{"compound": "Nb3S4", "space_group": "No. 176", "system": "bromine substitutional on sulfur (6-fold site), substitution level 1/16", "method": "hybrid DFT (HSE06)", "electronic DOS in a window of about ±0.4 eV centered on the Fermi energy [states/eV per atom]": 0.298}
{"compound": "TaRuP", "space_group": "No. 62", "system": "neutral antisite phosphorus on the ruthenium sublattice, 24-site supercell", "method": "hybrid DFT (HSE06)", "electronic DOS in a window of about ±0.4 eV centered on the Fermi energy [states/eV per atom]": 0.306}